InGaNBi (P3m1) was studied in AM05, where its density of states N(E) averaged over approximately E_F ± 0.2 eV equals 0.271 states/eV per atom.